Computed values

Crystal	Space group	Case	Method	Remark	Result
Hf$_{5}$Si$_{3}$	P6$_{3}$/mcm, hexagonal	-	r2SCAN	-	phonon energy below which half of the resistivity at 77 K lies 13 meV
Mg$_{2}$ZnP$_{2}$	P3m1, trigonal	-	r2SCAN	-	largest longitudinal e 2.10 C/m²; largest longitudinal d 24.8 pC/N; largest shear d 31.7 pC/N; size of hydrostatic d 9.6 pC/N; largest longitudinal g 85.2 mV m/N; largest thickness coupling k2 15.1 %
IrGeP	Pmn2$_{1}$, orthorhombic	-	r2SCAN	-	mean on site force constant (Ir) 306 N/m; mean on site force constant (Ge) 194 N/m; mean on site force constant (P) 248 N/m
SrSnS2	Cm	electrons	HSE06 with spin–orbit coupling	-	Seebeck coefficient at 600 K (doping 1e+18 per cm³) -475 μV/K; Seebeck coefficient at 600 K (doping 1e+19 per cm³) -280 μV/K; Seebeck coefficient at 600 K (doping 1e+20 per cm³) -112 μV/K
CsSbClF3	I-42m	-	r2SCAN	-	powder d 0.09 pm/V; largest d with pump and harmonic polarised alike 0.13 pm/V; Miller ratio 0.018 pm/V
ferrous orthosilicate	R-3, rhombohedral	-	r2SCAN+U	-	mean on site force constant (Fe) 165 N/m; mean on site force constant (Si) 637 N/m; mean on site force constant (O) 257 N/m
BaSr$_{2}$O$_{3}$	P-3m1, trigonal	at 300 K	r2SCAN	-	median free path (heat carriers) 19 nm; median speed (heat carriers) 2.6 km/s; median lifetime (heat carriers) 8.7 ps
NaAlTe2	I4/mcm	at 300 K	r2SCAN+rVV10	-	frequency below which heat is carried (50%) 52 cm-1; frequency below which heat is carried (90%) 324 cm-1
SiS2-type beryllium iodide	-	at 300 K	r2SCAN+rVV10	-	median free path (heat carriers) 9.0 nm; median speed (heat carriers) 1.6 km/s; median lifetime (heat carriers) 6.0 ps
Ag$_{2}$CdGeS$_{4}$	Pna2$_{1}$, orthorhombic	at 300 K	r2SCAN	-	lattice thermal conductivity (a) 0.44 W/(m K); lattice thermal conductivity (b) 0.50 W/(m K); lattice thermal conductivity (c) 0.48 W/(m K)
Lu2Sn2O7	Fd-3m	Sn 3d5/2 core level	HSE06	-	binding energy from the valence band top 480.78 eV
SrPtTeO$_{6}$	P312, trigonal	-	r2SCAN	signs depend on the cell's orientation	second-harmonic coefficient (d22) 2.34 pm/V
pyroxene-type iron metagermanate	-	-	r2SCAN+U	-	mean phonon frequency (Fe) 201 cm-1; mean phonon frequency (Ge) 295 cm-1; mean phonon frequency (O) 467 cm-1
BaLaMgTaO$_{6}$	F-43m, cubic	holes	r2SCAN with spin–orbit coupling	-	Seebeck coefficient at 600 K (doping 1e+18 per cm³) 834 μV/K; Seebeck coefficient at 600 K (doping 1e+19 per cm³) 636 μV/K; Seebeck coefficient at 600 K (doping 1e+20 per cm³) 437 μV/K; Seebeck coefficient at 600 K (doping 1e+21 per cm³) 241 μV/K
Zn2GeSiAs4	I-42m	at 300 K	r2SCAN	-	frequency below which heat is carried in 100 nm grains (50%) 73 cm-1; frequency below which heat is carried in 100 nm grains (90%) 163 cm-1
Ag2PdO2	Immm	holes	r2SCAN with spin–orbit coupling	The undoped crystal's own electrons and holes change the coefficient by 10 μV/K or more up to 10¹⁸ per cm³ at 300 K, up to 10²⁰ at 600 K and up to 10²⁰ at 900 K, and the second set's often at heavier doping and lower temperature too. Those values, of which some even have their sign reversed, hang on the gap, and on giving electrons and holes the same relaxation time. r2SCAN usually makes a gap too narrow. HSE06 gives these bands a gap of 1.10 eV	highest power factor over relaxation time (300 K) 16 ×10¹⁰ W/(m K² s); highest power factor over relaxation time (600 K) 41 ×10¹⁰ W/(m K² s); highest power factor over relaxation time (900 K) 65 ×10¹⁰ W/(m K² s)